Computed values

According to HSE06, rutile GeO₂ has a lattice thermal conductivity along the most conductive direction at room temperature from the Boltzmann transport equation with HSE06 of 62.82 W m-1 K-1.